DFT results

Task: estimate the rev-vdW-DF2 result for the dissociation of adsorbed CH₃CH(CH₃)OH into adsorbed CH₃CH(CH₃)O and H on PF₃-precovered Rh(111) (3.0 PF₃ per nm²) (in-plane cell area 1.01 nm²) (remark: this method missed its lab check on clean surfaces' barriers).
Answer: activation energy from the adsorbed reactant 0.88 eV and ΔE_a,app (covered − clean), with gas-phase reference states -0.08 eV

Task: estimate the RPBE//rev-vdW-DF2 result for the reaction chd* → cyclo[CH2CHCHCHCHCH]* + H* on Ir(111) precovered with 3.1 acac per nm² (1.61 nm² cell, acac: acetylacetonate, chd: 1,3-cyclohexadiene) (remark: the layer has a lower arrangement that the search missed; the layer rearranges into a higher form than its reference, and a lower one may exist; the search may have missed a lower arrangement of the layer; the reactant is unbound in this method, so this means little).
Answer: activation energy from the adsorbed reactant 2.75 eV

Task: estimate the r²SCAN+rVV10//rev-vdW-DF2 result for the reaction CH3CH2CH2C* → CH3CH2CHC* + H* on Mo/Si-terminated tetragonal MoSi2(110) (remark: the same calculation in rev-vdW-DF2 missed its lab check).
Answer: activation energy from the adsorbed reactant 0.80 eV

Task: estimate the rev-vdW-DF2 result for the reaction Ru(C6H6)(chd)* → Ru(cyclo[CCHCHCHCHCH])(chd)* + H* on Al-terminated RuAl(100) precovered with 22.3 Ru per nm² (1.61 nm² cell, chd: 1,3-cyclohexadiene) (remark: this method missed its lab check on clean surfaces' barriers; the surface itself rearranges; an adsorbate's ring lies on the surface, and has nearly left its metal; it may split as it lands; the barrier may be far too high, as the path may not begin at the reactant's lowest pose; the program warned about an electronic state; the search may have missed a lower arrangement of the layer; a lower path, on which other bonds change too, may exist; the barrier may be too low, as DFT didn't follow the whole path).
Answer: activation energy from the adsorbed reactant 1.53 eV